Calculated properties

Formula  Space group  System  Method  Remark  Result  measured
Cu2 Si2 Th1  I4/mmm  -  PET-MAD-S 1.6 (machine-learned potential)  -  cell volume per atom 16.4 Å3/atom  -
InAl2P3  Imm2  -  GGA-PBE  -  cell parameter a 3.991 Å; unit-cell parameter b 11.97 Å; cell parameter along the c axis 5.652 Å; crystallographic density Dx 3.218 g/cc; ⟨dNN⟩ 2.408 Å; minimum interatomic distance 2.377 Å  -
Mo1 Se1 Te1  P-3m1  free-standing 2D crystal, 3 layers  LDA  doubtful  electron affinity (EA) 4.51 eV  -
wurtzite CdTe  P63mc  (11-20) surface, 6.9 Å film  GGA-PBEsol  -  electron affinity (EA) 3.62 eV  CdTe (zinc blende, F-43m): electron affinity = 4.28 eV (300 K)
Cs2 Hg1 Te2  Pbam  -  GGA-PBEsol  -  cell volume per atom 46.7 Å3/atom  -
Sb2 Se2 Te1  R3m  free-standing 2D crystal, 1 layer  SevenNet-0+D3(BJ) (machine-learned potential)  -  formation energy from the elements -0.19 eV/atom  -
ordered W0.5Mo0.5Se0.5Te1.5  P3m1  neutral W antisite on the Mo site, 24-atom cell, from the pure elements  rev-vdW-DF2  -  formation energy E_f 0.49 eV  -
CdCr2S4  I41/amd  Fe substituting for Cd, 1 in 4  HSE  -  calculated E_gap (HOMO-LUMO) 1.962 eV; total spin moment per cell 28 μ_B; largest single-site spin moment (m_max) 3.545 μ_B  -
Ge1 Sc2 Se1 Te3  Imm2  (1 0 0) surface plane, 11.4 Å film  PW91  -  valence band maximum below the vacuum level 4.77 eV  -
MoSe2  -  sheet  HSE  -  electron affinity (EA) 3.64 eV  -
Hg2TeS  P-4m2  -  GGA-PBEsol  -  cell volume per atom 29.9 Å3/atom  -
Pb4 Pd1  Ccce  -  EAM (force field)  -  cell volume per atom 28.9 Å3/atom  -
ThCr2Si2-type BaNi2As2  -  (1 0 1) surface plane, 11.6 Å film  r²SCAN  doubtful: it includes the strain energy of another functional's geometry  surface energy 0.67 J m⁻²  -
Ni1 Pt1 Si2  Pmn2_1  (1 0 0) surface plane, 7.0 Å film  GGA-PBE  -  surface energy 1.63 J m⁻²  -
Au1 Ge4 K3  Pmmn  neutral vacant Ge site (site 2 of 2), 32-atom cell  r²SCAN  -  average outward displacement of the defect's nearest neighbors -0.051 Å; maximum host-atom displacement 0.531 Å  -
corundum (Al2O3)  -  neutral interstitial O, 40-atom cell, O-rich  SevenNet-l3i5 (machine-learned potential)  -  formation energy E_f 3.66 eV  -